Simulation summary

According to r2SCAN, an In atom (neighbours O at 2.07, 2.11, 2.16, 2.16 and 2.21 Å; nearest metal Ga at 2.99 Å; 7.29 Å from the defect) at an O vacancy holding one H (charge 0; as H on metal; the missing O was bonded to 1 In, 1 Ga and 1 Zn; nearest metals Ga at 1.7 Å, Zn at 1.9 Å, Zn at 2.9 Å, In at 3.1 Å and In at 3.6 Å) in underdense amorphous InGaZnO4 of density 5.24 g/cm³ (remark: a learned potential made the glass; it may ionize in a larger cell) has a net s spin on the atom (in its PAW sphere) of 0.005 electrons, a net p spin on the atom (in its PAW sphere) of 0.001 electrons and a net d spin on the atom (in its PAW sphere) of 0.000 electrons.

According to LAK on r2SCAN geometries, a Ga atom (neighbours O at 1.80, 1.85, 1.85 and 1.88 Å; nearest metal In at 3.03 Å; 2.51 Å from the defect) at interstitial H (charge 0; as H on metal; nearest metals Zn at 1.6 Å, Ga at 2.5 Å, Zn at 2.8 Å, Ga at 3.0 Å and In at 3.2 Å) in amorphous indium gallium zinc oxide with an atomic ratio of In:Ga:Zn = 1:3:2 (remark: a learned potential made the glass; the structure isn't a minimum in HSE06; this form is never the stable one in HSE06) has a net s spin on the atom (in its PAW sphere) of -0.001 electrons, a net p spin on the atom (in its PAW sphere) of -0.002 electrons and a net d spin on the atom (in its PAW sphere) of 0.000 electrons.